Computed values

Q: What does DFT-r2SCAN give for Al3Ca2 (Fdd2)?
A: The mean Bader basin volume (Ca) is 15.7 Å³ and the mean Bader basin volume (Al) is 30.4 Å³.

Task: estimate the r2SCAN+rVV10 result for RhSr2N (P4/mmm).
Answer: mean Bader basin volume (Sr) 25.8 Å³, mean Bader basin volume (Rh) 37.8 Å³ and mean Bader basin volume (N) 13.2 Å³

Task: estimate the DFT-r2SCAN result for AlNb6Sb (Pm-3).
Answer: mean Bader basin volume (Nb) 17.6 Å³, mean Bader basin volume (Al) 14.7 Å³ and mean Bader basin volume (Sb) 23.4 Å³

Task: estimate the r2SCAN+rVV10 result for MgMnTe2 (P-4m2).
Answer: mean Bader basin volume (Mg) 7.6 Å³, mean Bader basin volume (Mn) 17.3 Å³ and mean Bader basin volume (Te) 51.8 Å³

Task: estimate the DFT-r2SCAN result for ZnMgCa (P-62m).
Answer: mean Bader basin volume (Ca) 16.0 Å³, mean Bader basin volume (Mg) 13.4 Å³ and mean Bader basin volume (Zn) 43.9 Å³

Task: estimate the DFT-r2SCAN result for Sc6C2NSe3 (C2/m).
Answer: mean Bader basin volume (Sc) 10.0 Å³, mean Bader basin volume (C) 18.6 Å³, mean Bader basin volume (N) 16.6 Å³ and mean Bader basin volume (Se) 25.9 Å³

Q: What does r2SCAN+U+rVV10 give for MoAgCaCl6 (P-31c)?
A: The mean Bader basin volume (Ag) is 19.7 Å³, the mean Bader basin volume (Ca) is 13.0 Å³, the mean Bader basin volume (Mo) is 14.1 Å³ and the mean Bader basin volume (Cl) is 29.0 Å³.

Q: What does r2SCAN+rVV10 give for Ra2BiI (R-3m)?
A: The mean Bader basin volume (Ra) is 37.4 Å³, the mean Bader basin volume (Bi) is 65.6 Å³ and the mean Bader basin volume (I) is 60.6 Å³.